Computed values

Task: estimate the DFT-r2SCAN result for F14 Hg3 K6 (P3).
Answer: K 3p PDOS per atom integrated over occupied states 6.0, VBM-referenced center of mass of the occupied K 3p partial DOS -9.96 eV, Hg 5d PDOS per atom integrated over occupied states 9.7, VBM-referenced center of mass of the occupied Hg 5d partial DOS -4.27 eV, F 2p PDOS per atom integrated over occupied states 5.7 and VBM-referenced center of mass of the occupied F 2p partial DOS -1.69 eV

Task: estimate the DFT-r2SCAN result for Ni2Ru3Ir6 (P-1).
Answer: cell volume per atom 13.4 A^3/atom

Task: estimate the DFT-r2SCAN result for As1 Ru1 Sb1 (P21/c).
Answer: average QTAIM charge of Ru -0.19 e, average QTAIM charge of Sb 0.40 e and average QTAIM charge of As -0.21 e

Q: What does r²SCAN+U+rVV10 give for Cl12 Cu5 Mo1 (C2/m)?
A: The Fermi-level DOS projected onto Cu 3d orbitals (per eV per Cu atom) is 0.69, the Fermi-level DOS projected onto Mo 4d orbitals (per eV per Mo atom) is 0.084 and the Fermi-level DOS projected onto Cl 3p orbitals (per eV per Cl atom) is 0.17.

Task: estimate the DFT-r2SCAN result for NbPd9In2 (P4/mmm).
Answer: Fermi-level DOS projected onto Nb 4d orbitals (per eV per Nb atom) 0.40, Fermi-level DOS projected onto Pd 4d orbitals (per eV per Pd atom) 0.17, Fermi-level DOS projected onto In 5s orbitals (per eV per In atom) 0.076 and Fermi-level DOS projected onto In 5p orbitals (per eV per In atom) 0.13

Task: estimate the DFT-r2SCAN result for half-Heusler VCoGe.
Answer: enthalpy of formation -0.38 eV per atom

Task: estimate the DFT-r2SCAN result for F6 Re1 Zn1 (R-3).
Answer: incompressibility 29 GPa

Task: estimate the DFT-r2SCAN result for Pd2RuTe2 (Ibam).
Answer: enthalpy of formation -0.26 eV per atom

Task: estimate the r²SCAN shifted to the HSE06 gap result for CeHPo (P-6m2).
Answer: refractive index extrapolated to infinite wavelength 2.80, high-frequency dielectric constant 7.83, index of refraction n for 589 nm light 3.05, static electronic birefringence 0.163, 589 nm birefringence 0.199 and lowest photon energy with direct absorption coefficient α_dir ≥ 1 μm⁻¹ 2.37 eV

Task: estimate the DFT-r2SCAN result for Au1 Cu2 Hf3 (P4mm).
Answer: worst-axis ρ0λ 24.7 ×10⁻¹⁶ Ω m² and degree of transport spin polarisation -20 %

Task: estimate the DFT-r2SCAN result for Ce2 Mn1 N3 (Immm).
Answer: plasma frequency ωp 0.94 eV, r.m.s. Fermi speed 0.76 ×10⁵ m/s, bulk resistivity × electron mean free path 51.1 ×10⁻¹⁶ Ω m², minimum plasma energy ħω_p 0.53 eV, largest principal plasma frequency 1.43 eV and ρλ product along the best axis 24.0 ×10⁻¹⁶ Ω m²

Task: estimate the r²SCAN+rVV10 shifted to the HSE06 gap result for Ag2 K1 Sb1 Se4 (I-42m).
Answer: calculated absorption onset energy minus bandgap 1.25 eV, lowest photon energy with direct absorption coefficient α_dir ≥ 10 μm⁻¹ 2.04 eV, α_dir(589 nm) 19 per μm and photovoltaic efficiency limit of a 0.5 μm film from direct optical transitions 6.1 %

Task: estimate the DFT-r2SCAN result for NbPd6Te (P4/mmm).
Answer: C11 229 GPa, C12 136 GPa, C13 121 GPa, C33 195 GPa, C44 27.5 GPa and C66 88.4 GPa

Q: What does DFT-r2SCAN give for P5 Pd5 Sr4 (Cmcm)?
A: The Pd 4d PDOS per atom integrated over occupied states is 9.3, the palladium 4d band centre (filled states only, Fermi level at zero) is -3.22 eV, the P 3p PDOS per atom integrated over occupied states is 4.1 and the phosphorus 3p band centre (filled states only, Fermi level at zero) is -3.34 eV.

Q: What does DFT-r2SCAN give for ScMnRuSi2 (I-4m2)?
A: The ratio of absorption cross-section to particle volume for a small sphere suspended in water at wavelengths of 400 to 700 nm is 15 μm²/μm³ and the ratio of absorption cross-section to particle volume for a small sphere suspended in water at wavelengths of 700 to 1350 nm is 4.5 μm²/μm³.

Task: estimate the DFT-r2SCAN result for Ac1 Mg1 Pt1 Zn2 (Imm2).
Answer: CIELAB lightness 82, colour parameter a* 7, CIELAB yellow-blue coordinate b* 4 and C*ab 8

Q: What does r²SCAN+rVV10 give for KLiNp2Br8 (P-1)?
A: The site-projected magnetic moment of Np is 3.74 μ_B.

Task: estimate the DFT-r2SCAN result for B2 CoAl (Pm-3m).
Answer: C11 323 GPa, C12 104 GPa and C44 159 GPa

Task: estimate the DFT-r2SCAN result for La2 Ni2 Y3 (C2/m).
Answer: La 5d PDOS per atom integrated over occupied states 2.5, lanthanum 5d band centre (filled states only, Fermi level at zero) -1.36 eV, La 4f PDOS per atom integrated over occupied states 0.1, lanthanum 4f band centre (filled states only, Fermi level at zero) -1.16 eV, Y 4d PDOS per atom integrated over occupied states 2.0 and yttrium 4d band centre (filled states only, Fermi level at zero) -1.46 eV

Q: What does DFT-r2SCAN give for Ga2 Mg1 Rh4 Y1 (P4/mmm)?
A: The mean Bader atomic volume of yttrium is 12.4 Å3, the mean Bader atomic volume of magnesium is 5.0 Å3, the mean Bader atomic volume of rhodium is 19.4 Å3 and the mean Bader atomic volume of gallium is 13.2 Å3.

Q: What does r²SCAN shifted to the HSE06 gap + SOC give for Cd1 Ce2 N2 Te2 (P42/nmc)?
A: The refractive index for 589 nm light polarised normal to the c axis is 3.76 and the refractive index nc at 589 nm is 3.84.

Q: What does DFT-r2SCAN give for Ru4 Sm1 Sn6 (I-42m)?
A: The worst-axis ρ0λ is 46.3 ×10⁻¹⁶ Ω m².

Q: What does DFT-r2SCAN give for Ba3WN4 (Pnma)?
A: The Ba 5p PDOS per atom integrated over occupied states is 5.9, the VBM-referenced center of mass of the occupied Ba 5p partial DOS is -12.19 eV, the W 5d PDOS per atom integrated over occupied states is 3.9, the VBM-referenced center of mass of the occupied W 5d partial DOS is -3.02 eV, the N 2p PDOS per atom integrated over occupied states is 4.4 and the VBM-referenced center of mass of the occupied N 2p partial DOS is -1.67 eV.

Task: estimate the DFT-HSE06 result for Ag1 Br5 (P21/m).
Answer: calculated energy gap 2.40 eV